First-principles data

The band of the Ge-H stretch of GeH2 bonded to two Si (the lower in wavenumber of 2 such; one mode per cell) at the reacting site before the step Cl* + H* → HCl(g) (with both atoms from the first of two neighbouring top atoms that aren't dimerised (SiH-Cl and GeH-H); each site atom also has an outer H) on Si(001)-(2×1) surface terminated with hydrogen except at the reaction site (2.4 nm² per periodic cell) was studied in rev-vdW-DF2, where its vibrational frequency in the harmonic approximation equals 2003 cm⁻¹.